Formula & Case & Theory & Remark & Result \\
\hline
IrCl(CO)$_3$ on the Al/Ir-terminated (110) surface of IrAl at an initial H coverage of 7.8 atoms nm⁻² & surface cell area 1.02 nm² & rev-vdW-DF2 & a bond is so stretched that an adsorbate may be little more than its pieces; an adsorbed state may be short-lived & longest C-O bond length within the adsorbate 1.20 Å \\
Rh(acac)(cod) adsorbed on Rh(211) precovered with 5.6 Al per nm² & 1.78 nm² cell, acac: acetylacetonate, cod: 1,5-cyclooctadiene & rev-vdW-DF2 & it may split as it lands & longest C-O bond length within the adsorbate 1.48 Å; longest Rh-C bond length within the adsorbate 2.17 Å \\